With r2SCAN+D3(BJ)-ATM, we obtain for CS2 in Pnma a volume of 26.3 Å³ per atom.